The reaction Si-Si + HF → Si-F + H-Si of one molecule with one Si-Si bond in amorphous Si40O70 (SiOₓ, x = 1.75) (for cleavage of one 2.29 Å bond chosen for its low TS energy, with attack on Si bound to 3 O and 1 Si, the leaving-group Si joined to 3 O and 1 Si at 100°, 109° and 120° to the cleaved bond) was studied in transition-state theory on r2SCAN+rVV10 (remark: not checked against measurements; the glass is a bond-switching model; other bonds change too; may be several orders of magnitude too high; no tunnelling or back reaction), where its log10 of the rate constant in s⁻¹ from the pre-reaction complex at 25 °C equals -2.6 and its reaction rate per bond at 25 °C in equilibrium with a gas reservoir at 1 bar (log10 of the value in s⁻¹) equals -12.3. A gallium–hydrogen defect pair (Ga_Si–H_i) in quartz (SiO2) in P3221 (charge 0, C1 symmetry, local vibrational mode: the only one, mainly a stretch of O-H) was studied in r2SCAN meta-GGA, where its v = 0 → 1 transition wavenumber in this mode's one-dimensional anharmonic potential equals 3322 cm-1, its first overtone ν_02 (anharmonic) equals 6425 cm-1, its anharmonically corrected fundamental band position after H-to-D exchange equals 2460 cm-1, its hydrogen-to-deuterium ratio of anharmonic vibrational wavenumbers equals 1.350 and its relative anharmonic correction to the harmonic frequency equals -5.7 %. the reaction HCOOH* → HCO* + OH* on Rh(111) precovered with 6.0 Cl per nm² (1.01 nm² cell) was studied in r2SCAN+rVV10//rev-vdW-DF2 (remark: the same calculation in rev-vdW-DF2 missed its lab check on clean surfaces' barriers; the barrier may be too high, as the path starts above the reactants' lowest state; the slab's lower magnetic state isn't used), where its activation energy (E_a) relative to the adsorbed reactant state equals 1.20 eV, its activation energy of the reverse reaction from the separately adsorbed products equals 0.68 eV, its transition-state energy relative to the gas-phase reactant equals 0.27 eV and its E_TS(covered) − E_TS(clean), both relative to the gas phase equals 0.75 eV. Ag in place of one Ta atom 4.2 Å below the Si-terminated TaSi2(10-12) surface was studied in rev-vdW-DF2 (remark: this method missed its lab check on pure metals), where its formation energy of substitutional Ag on the Ta site (referenced to the elemental solids) equals 3.64 eV. the saddle point for H migration into the W(110) surface (15.8 H/nm² (9/cell), weakest-bound adatom, surface ↔ subsurface (≤ 2.15 Å deep), most stable site of each, rest on the surface) was studied in rev-vdW-DF2 (remark: the saddle leads to a state with another adatom moved), where its Δz of H from the topmost clean-surface atoms (positive outward) equals -0.26 Å, its d_min(H–W) equals 1.83 Å, its distance from the H atom to its nearest H neighbor equals 2.17 Å, its distance from H to its nearest H neighbor in the adlayer equals 2.17 Å and its Bader charge on H equals -0.49 e. N on O's site next to interstitial H in bixbyite In2O3 in Ia-3 (charge +1, spin 1/2, about C1 symmetry, nucleus: H with 1 O at 0.98 Å, part of the defect, 3.83 Å from the atom with the most spin) was studied in HSE06 hybrid DFT (remark: this charge is never the stable one), where its ¹H principal hyperfine coupling constant (smallest in magnitude) equals -1.52 MHz, its ¹H hyperfine parameter A_2 (principal values ordered by magnitude) equals 1.70 MHz and its largest-magnitude principal value of the ¹H hyperfine tensor equals -1.75 MHz. Within HSE06 hybrid DFT, a Ga dangling bond (backed by three N) with added Cl near the interface of SiO2 on the polar faces of GaN (0.7 Å from the SiO2/Ga-face GaN(0001) interface (interface 1), on the GaN side) (remark: one site in one model; the passivant also bonds to other atoms; this method missed its lab check) is found to have an isotropic part of the 35Cl hyperfine tensor at the atom with the largest spin, charge state +1 of 28.0 MHz. cation-deficient wurtzite Al0.75Sc0.25N with 2.08% of cation sites vacant to compensate Zr on 6.25% of cation sites ((0001) growth plane, 0% biaxial strain, disorder represented by a single quasi-random Al32Sc12Zr3N48 supercell) was studied in r2SCAN+rVV10, where its average Born effective charge of Al perpendicular to the c axis equals 2.65 e, its mean Z*_zz of Al (z ∥ c) equals 2.76 e, its average Born effective charge of Sc perpendicular to the c axis equals 3.01 e, its mean Z*_zz of Sc (z ∥ c) equals 3.37 e, its average Born effective charge of Zr perpendicular to the c axis equals 3.87 e and its mean Z*_zz of Zr (z ∥ c) equals 4.64 e.